RPBE run on Ir (Fm-3m), under a constant hydrostatic tension of 2 GPa, in tension along [111], other stresses relaxed, stress and strain counted from the hydrostatic state (remark: past the first instability in r2SCAN) finished: true stress at 22.5% tensile strain = 40.1 GPa
r²SCAN run on O2Si (P3121), α-quartz structure, in tension along [2-1-10], other stresses relaxed (remark: past the first instability in r2SCAN) finished: true stress at 35% tensile strain = 47.5 GPa, true stress at 36.2% tensile strain = 48.8 GPa
RPBE run on N4Si3 (P63/m), β-Si3N4-type structure, in tension along [10-11], other stresses relaxed finished: true stress at 15% tensile strain = 43.6 GPa, true stress at 17.5% tensile strain = 48.9 GPa, true stress at 20% tensile strain = 53.0 GPa, true stress at 22.5% tensile strain = 55.0 GPa, true stress at 25% tensile strain = 54.5 GPa
rev-vdW-DF2 run on C (P63/mmc), graphitic structure, in tension along [2-1-10], other stresses relaxed finished: true stress at 1% tensile strain = 9.97 GPa, true stress at 2.5% tensile strain = 23.9 GPa, true stress at 5% tensile strain = 44.6 GPa, true stress at 7.5% tensile strain = 62.0 GPa, true stress at 10% tensile strain = 77.4 GPa, true stress at 12.5% tensile strain = 89.1 GPa
r²SCAN run on Si2W (I4/mmm), C11b structure, under a constant hydrostatic pressure of 8 GPa, in tension along [001], other stresses relaxed, stress and strain counted from the hydrostatic state finished: true stress at 1% tensile strain = 5.82 GPa, true stress at 2.5% tensile strain = 13.7 GPa, true stress at 5% tensile strain = 24.5 GPa, true stress at 7.5% tensile strain = 32.7 GPa
r²SCAN run on Ga2O3 (C2/m), β-gallia-type structure, axes b < c < a, β = 104°, in tension along [10-1], other stresses relaxed (remark: past the first instability in r2SCAN) finished: true stress at 10% tensile strain = 15.5 GPa, true stress at 10.6% tensile strain = 15.1 GPa, true stress at 11.2% tensile strain = 13.8 GPa, true stress at 12.5% tensile strain = 10.4 GPa
GGA-PBEsol run on AlN (P63mc), periodically ordered alloy containing 1 Y_Al per 4 Al lattice sites, wurtzite structure, neutral Al3YN4 cell of symmetry P3m1, Y fills whole (0001) planes, in tension along [0001], other stresses relaxed finished: true stress at 15% tensile strain = 30.6 GPa, true stress at 16.2% tensile strain = 30.2 GPa, true stress at 17.5% tensile strain = 27.1 GPa
GGA-PBEsol run on Ru (P63/mmc), in tension along [0001], other stresses relaxed finished: true stress at 1% tensile strain = 5.96 GPa, true stress at 2.5% tensile strain = 14.3 GPa, true stress at 5% tensile strain = 26.7 GPa
GGA-PBEsol run on GaP (F-43m), in tension along [100], other stresses relaxed finished: true stress at 15% tensile strain = 16.0 GPa, true stress at 17.5% tensile strain = 18.5 GPa, true stress at 20% tensile strain = 20.6 GPa, true stress at 22.5% tensile strain = 22.4 GPa, true stress at 25% tensile strain = 23.6 GPa, true stress at 27.5% tensile strain = 24.5 GPa
r²SCAN run on MoSi2 (I4/mmm), C11b structure, under a constant hydrostatic tension of 2 GPa, in tension along [001], other stresses relaxed, stress and strain counted from the hydrostatic state (remark: past the first instability in r2SCAN) finished: true stress at 10% tensile strain = 30.8 GPa, true stress at 12.5% tensile strain = 33.7 GPa, true stress at 15% tensile strain = 35.5 GPa, true stress at 17.5% tensile strain = 36.1 GPa, true stress at 20% tensile strain = 35.6 GPa, true stress at 22.5% tensile strain = 33.9 GPa
r²SCAN run on GaAs (F-43m), in tension along [221], other stresses relaxed finished: true stress at 1% tensile strain = 1.29 GPa, true stress at 2.5% tensile strain = 3.14 GPa, true stress at 5% tensile strain = 5.93 GPa, true stress at 7.5% tensile strain = 8.30 GPa, true stress at 10% tensile strain = 10.2 GPa, true stress at 12.5% tensile strain = 11.7 GPa
GGA-PBEsol run on NTi (Fm-3m), under a constant hydrostatic pressure of 8 GPa, in tension along [111], other stresses relaxed, stress and strain counted from the hydrostatic state (remark: past the first instability in r2SCAN) finished: true stress at 20% tensile strain = 79.4 GPa, true stress at 22.5% tensile strain = 86.9 GPa, true stress at 25% tensile strain = 93.8 GPa, true stress at 27.5% tensile strain = 100.0 GPa, true stress at 30% tensile strain = 105.6 GPa, true stress at 32.5% tensile strain = 110.3 GPa
RPBE run on Cu (Fm-3m), in tension along [100], other stresses relaxed (remark: past the first instability in r2SCAN) finished: true stress at 25% tensile strain = 19.4 GPa, true stress at 27.5% tensile strain = 20.3 GPa, true stress at 30% tensile strain = 21.0 GPa, true stress at 32.5% tensile strain = 21.4 GPa, true stress at 35% tensile strain = 21.6 GPa, true stress at 37.5% tensile strain = 21.6 GPa
RPBE run on GaN (P63mc), wurtzite structure, under a constant hydrostatic tension of 2 GPa, in tension along [2-1-10], other stresses relaxed, stress and strain counted from the hydrostatic state finished: true stress at 30% tensile strain = 30.7 GPa, true stress at 32.5% tensile strain = 30.0 GPa
RPBE run on RuSi (Pm-3m), in tension along [111], other stresses relaxed (remark: past the first instability in r2SCAN) finished: true stress at 25% tensile strain = 18.4 GPa, true stress at 27.5% tensile strain = 18.5 GPa, true stress at 30% tensile strain = 18.5 GPa, true stress at 32.5% tensile strain = 18.5 GPa, true stress at 35% tensile strain = 18.4 GPa, true stress at 37.5% tensile strain = 18.4 GPa
r²SCAN run on CoSi2 (Fm-3m), fluorite-type structure, in uniaxial strain normal to (110), lateral lattice held finished: true stress at 1.2% tensile strain = 3.73 GPa, true stress at 3% tensile strain = 9.08 GPa, true stress at 6% tensile strain = 17.1 GPa, true stress at 9% tensile strain = 23.5 GPa, true stress at 12% tensile strain = 28.0 GPa
GGA-PBEsol run on LiO3Ta (R3c), LiNbO3-type structure, in tension along [0001], other stresses relaxed (remark: past the first instability in r2SCAN) finished: true stress at 15% tensile strain = 28.0 GPa, true stress at 17.5% tensile strain = 29.9 GPa, true stress at 20% tensile strain = 30.6 GPa, true stress at 22.5% tensile strain = 30.5 GPa, true stress at 25% tensile strain = 29.9 GPa
r²SCAN run on SiC (P63mc), 4H polytype, in uniaxial strain normal to (10-10), lateral lattice held finished: true stress at 1.2% tensile strain = 6.16 GPa, true stress at 3% tensile strain = 14.8 GPa, true stress at 6% tensile strain = 27.6 GPa, true stress at 9% tensile strain = 38.2 GPa, true stress at 12% tensile strain = 46.3 GPa, true stress at 15% tensile strain = 51.3 GPa
r²SCAN run on Al2Pt (Fm-3m), fluorite-type structure, in tension along [110], other stresses relaxed (remark: past the first instability in r2SCAN) finished: true stress at 20% tensile strain = 25.2 GPa, true stress at 21.2% tensile strain = 25.3 GPa, true stress at 21.9% tensile strain = 25.3 GPa
GGA-PBEsol run on LiNbO3 (R3c), LiNbO3-type structure, in tension along [0001], other stresses relaxed (remark: past the first instability in r2SCAN) finished: true stress at 12.5% tensile strain = 21.0 GPa, true stress at 15% tensile strain = 23.6 GPa, true stress at 17.5% tensile strain = 25.3 GPa, true stress at 20% tensile strain = 25.8 GPa, true stress at 22.5% tensile strain = 25.5 GPa, true stress at 25% tensile strain = 25.1 GPa
RPBE run on Al (Fm-3m), under a constant hydrostatic pressure of 8 GPa, in tension along [111], other stresses relaxed, stress and strain counted from the hydrostatic state finished: true stress at 1% tensile strain = 1.31 GPa, true stress at 2.5% tensile strain = 3.13 GPa, true stress at 5% tensile strain = 5.85 GPa, true stress at 7.5% tensile strain = 8.27 GPa, true stress at 10% tensile strain = 10.4 GPa, true stress at 12.5% tensile strain = 12.1 GPa
r²SCAN run on In (I4/mmm), body-centred tetragonal structure, in tension along [001], other stresses relaxed (remark: in r2SCAN the structure is unstable, or nearly so, even before it's strained) finished: true stress at 1% tensile strain = 0.12 GPa, true stress at 2.5% tensile strain = 0.34 GPa, true stress at 5% tensile strain = 0.75 GPa, true stress at 7.5% tensile strain = 1.20 GPa, true stress at 10% tensile strain = 1.68 GPa, true stress at 12.5% tensile strain = 2.15 GPa
GGA-PBEsol run on NTa (P-6m2), WC-type structure, under a constant hydrostatic pressure of 4 GPa, in tension along [0001], other stresses relaxed, stress and strain counted from the hydrostatic state finished: true stress at 15% tensile strain = 88.2 GPa
r²SCAN run on CaF2 (Fm-3m), fluorite-type structure, in tension along [110], other stresses relaxed (remark: past the first instability in r2SCAN) finished: true stress at 12.5% tensile strain = 9.84 GPa, true stress at 15% tensile strain = 10.9 GPa, true stress at 17.5% tensile strain = 11.8 GPa, true stress at 20% tensile strain = 12.3 GPa, true stress at 22.5% tensile strain = 12.7 GPa, true stress at 25% tensile strain = 12.8 GPa
GGA-PBEsol run on CdTe (F-43m), in tension along [111], other stresses relaxed finished: true stress at 1% tensile strain = 0.52 GPa, true stress at 2.5% tensile strain = 1.31 GPa, true stress at 5% tensile strain = 2.63 GPa, true stress at 7.5% tensile strain = 3.93 GPa, true stress at 10% tensile strain = 5.14 GPa, true stress at 12.5% tensile strain = 6.18 GPa
r²SCAN run on Mo (Im-3m), in tension along [110], other stresses relaxed (remark: past the first instability in r2SCAN) finished: true stress at 22.5% tensile strain = 41.3 GPa, true stress at 25% tensile strain = 42.7 GPa, true stress at 27.5% tensile strain = 43.5 GPa, true stress at 30% tensile strain = 43.9 GPa, true stress at 32.5% tensile strain = 43.8 GPa, true stress at 35% tensile strain = 43.4 GPa
GGA-PBEsol run on Co (P63/mmc), under a constant hydrostatic pressure of 4 GPa, in tension along [2-1-10], other stresses relaxed, stress and strain counted from the hydrostatic state finished: true stress at 1% tensile strain = 3.11 GPa, true stress at 2.5% tensile strain = 7.15 GPa, true stress at 5% tensile strain = 11.9 GPa, true stress at 6.2% tensile strain = 13.3 GPa, true stress at 7.5% tensile strain = 14.2 GPa, true stress at 8.4% tensile strain = 14.3 GPa
GGA-PBEsol run on Si2Ti (Fddd), C54 structure, axes b < a < c, in tension along [100], other stresses relaxed finished: true stress at 13.2% tensile strain = 24.0 GPa, true stress at 15% tensile strain = 23.3 GPa
r²SCAN run on Si (Fd-3m), periodically ordered alloy containing 1 Sn_Si per 8 Si lattice sites, neutral Si7Sn cell of symmetry P-43m, in tension along [111], other stresses relaxed finished: true stress at 15% tensile strain = 17.7 GPa, true stress at 17.5% tensile strain = 18.2 GPa, true stress at 20% tensile strain = 17.9 GPa, true stress at 22.5% tensile strain = 17.1 GPa
GGA-PBEsol run on Ta (Im-3m), under a constant hydrostatic tension of 2 GPa, in tension along [100], other stresses relaxed, stress and strain counted from the hydrostatic state finished: true stress at 1% tensile strain = 1.51 GPa, true stress at 2.5% tensile strain = 3.74 GPa, true stress at 5% tensile strain = 7.01 GPa, true stress at 7.5% tensile strain = 9.49 GPa, true stress at 10% tensile strain = 11.8 GPa, true stress at 12.5% tensile strain = 13.4 GPa
r²SCAN run on Al3Ta (I4/mmm), D022 structure, in tension along [110], other stresses relaxed finished: true stress at 1% tensile strain = 3.09 GPa, true stress at 2.5% tensile strain = 7.20 GPa, true stress at 5% tensile strain = 12.9 GPa, true stress at 7.5% tensile strain = 17.3 GPa, true stress at 10% tensile strain = 20.7 GPa, true stress at 12.5% tensile strain = 23.1 GPa
r²SCAN run on Rh (Fm-3m), under a constant hydrostatic pressure of 8 GPa, in tension along [100], other stresses relaxed, stress and strain counted from the hydrostatic state (remark: run without spin, though a magnetic state lies lower at the highest stress; past the first instability in r2SCAN) finished: true stress at 12.5% tensile strain = 33.8 GPa, true stress at 15% tensile strain = 36.4 GPa, true stress at 17.5% tensile strain = 37.9 GPa, true stress at 20% tensile strain = 39.0 GPa, true stress at 22.5% tensile strain = 40.2 GPa, true stress at 25% tensile strain = 41.3 GPa